| Compound | Symmetry | Case | Functional | Remark | Result |
|---|---|---|---|---|---|
| interstitial O near the interfaces of Hf0.5Zr0.5O2 over SiO2 on Si(001) | - | 0.2 Å into the amorphous SiO2 from interface 3, the second interface of SiO2 with Hf0.5Zr0.5O2, bonded to 1 Hf + 2 Si at charge -2 | HISS | one site in one model; shallow levels aren't counted | stable charge q for EV ≤ EF ≤ EC of Si -2 e |
| aluminum nitride (AlN) | - | defect pair of a Be atom occupying an Al lattice site and a Mg atom occupying an Al lattice site, charge -1, spin 1/2, about Cs symmetry, nucleus: N with 1 Be at 1.83 Å, 2 Al at 1.90 Å and 1 Mg at 2.20 Å, with the most spin | r2SCAN on HSE06 geometries | - | e²Qq/h (¹⁴N) 4.87 MHz; local spin population from Voronoi analysis 0.617 electrons |
| the reaction Pt(CH3)3(Cp)* → Pt(CH2)(CH3)2(Cp)* + H* on Si-terminated PtSi(011) (axes b < a < c) precovered with 2.5 H per nm² | - | 1.58 nm² cell | harmonic transition-state theory on RPBE//rev-vdW-DF2 | may be too fast, as any rise to the separated fragments isn't counted; the reactant is unbound in this method, so this means little | log10 of the forward rate constant in s⁻¹ at 200 °C -0.6; log10 of the forward rate constant in s⁻¹ at 300 °C 1.6; log10 of the forward rate constant in s⁻¹ at 400 °C 3.1 |
| bare α-Al2O3(0001) | - | band of the antisymmetric Si-C stretch of CH3 bonded to Si (mixed with the rock of CH3 bonded to Si; skeletal bend at Si bonded to two C, N and O; the higher in wavenumber of 2 such; one mode per cell) at the reacting site after the step SiMe2(NMe2)2 → SiMe2(NMe2)* + NMe2*, 1.4 nm² cell | r2SCAN+rVV10 | not checked against measurements; other bonds also changed, which the equation doesn't show; the product may have lower forms | IR intensity per cell with the field normal to the surface 4.3 km/mol |
| substitutional Y on the Ni site in amorphous Ni50Zr50 | - | mean of the per-site values | PBEsol on r2SCAN geometries | the same calculation in r2SCAN missed its lab check; a learned potential made the glass; only 1 site gave a value; sites were chosen for an easy hop of the host's atom | vacancy-mechanism activation energy referenced to Ni self-diffusion, ΔEm − Eb with Eb positive for attraction -0.53 eV |
| gas-phase silylation MoCp2Cl2 + SiH4 → Mo(SiH3)Cp2Cl + HCl | - | - | ωB97X-D3(BJ) | - | Mo–Cl bond distance (reacting bond, first reactant) 2.44 angstrom; Mayer's bond order for the reacting molybdenum-chlorine bond in the first-listed reactant 0.91; net charge on the Mo atom in reactant 1 by Hirshfeld partitioning 0.50 e; separation between the H and Si atoms of the second reactant's reacting bond 1.48 angstrom; BO_Mayer(H–Si) of the reacting bond in reactant 2 0.96 |
| interstitial H near the amorphous Al2O3/β-Ga2O3(-201) interface | - | 4.7 Å into the amorphous Al2O3 from interface 1, bonded to 1 O at charge +1, bonded to 2 Al at charge -1, Fermi level at the VBM of β-Ga2O3, against H2 molecules | HSE06 hybrid DFT | one site in one model; not checked against measurements | formation energy of the defect with charge q = 0 2.79 eV; formation energy of the defect with charge q = -1 6.19 eV |
| a-In–Ga–Zn–O with cation ratio In:Ga:Zn = 2:1:1 | - | O atom (neighbours Ga at 1.86 Å (which has 5 O), Ga at 1.88 Å (5 O), Zn at 2.10 Å (4 O), In at 2.14 Å (6 O)), pristine structure from quench run 8, 1 eV line broadening, absolute energy scale set by the measured peak of ZnO | r2SCAN with half a core hole | such values missed their lab check; a learned potential made the glass | photon energy at which the O K-edge absorption cross section first reaches 0.25 Mb 533.10 eV; O K-edge absorption centroid position in the 528–548 eV window 539.37 eV; position of the only O K-edge absorption peak 538.6 eV |
| Si | Fd-3m | Ir on Si's site at the 30° Shockley partial, Burgers vector 1/6⟨112⟩, line along ⟨110⟩, glide plane (111), core structure: glide set, with its core atoms paired along the line, one defect per 15.4 Å of line | HSE06 on r2SCAN geometries | the same calculation in r2SCAN missed its lab check | binding energy to the dislocation (positive = attractive) at a Fermi level 0.16 eV above the VBM 0.09 eV; binding energy to the dislocation (positive = attractive) at a Fermi level 1.11 eV above the VBM 1.01 eV |
| (101)-oriented alpha-cristobalite SiO2 with 4.9 Q3 Si-OH surface sites per nm² | - | band of the Si-O stretch of O bonded to Hf and Si (mixed with the Hf-O stretch of O bonded to Hf and Si; one mode per cell) at the reacting site before the step O-HfCl3* + Me2NNH2 → O-HfCl2(NHNMe2)* + HCl (earlier: HfCl4 binds at O-H and loses Cl as HCl), 1.6 nm² supercell | r2SCAN+rVV10 | - | mean internuclear distance r of the bonds taking part in the stretch 1.620 angstrom; bond-projected interatomic force constant in Cartesian coordinates 23.5 eV/Å²; band composition (share of the assigned motion) 53 % |
| SiH3Cl* → SiH3* + Cl* on Ru/Si-terminated RuSi(110) (CsCl-type) with 14.4 Si per nm² already adsorbed | - | 0.97 nm² surface supercell | harmonic transition-state theory on r2SCAN+rVV10//rev-vdW-DF2 | the same calculation in rev-vdW-DF2 missed its lab check on clean surfaces' barriers; the surface itself rearranges | base-10 logarithm of the per-site reverse rate constant in s⁻¹ at 300 °C and unit coverages -0.2 |
| bixbyite indium(III) oxide | #206 | defect pair of an Al atom occupying an In lattice site and a N atom occupying an O lattice site, q = 0, point group C1 | PBEsol at r2SCAN's lattice | - | length of the defect's N-Al bond 2.004 angstrom; average distance between the defect Al atom and 5 neighboring O atoms 1.992 angstrom |